[GGA-PBEsol] monoclinic ZrTiNbN3 (C2/c), neutral Zr on the Nb site, 36-atom cell: density of states within about 0.4 eV of the Fermi level = 0.401 states/eV per atom